Simulation summary

r2SCAN run on Hf4Co2Cd5 (P2/m), interstitial Cl finished: relaxation volume Ω_rel of an interstitial chlorine atom = 19.6 Å³, total magnetic moment of the cell with one extra Cl atom relative to the pristine cell = 0.00 μB
DD-r2SCANH with spin-orbit coupling run on CsHf2(AsO4)3 (R-3c) finished: Eg^dir − Eg (DD-r2SCANH) = 0.00 eV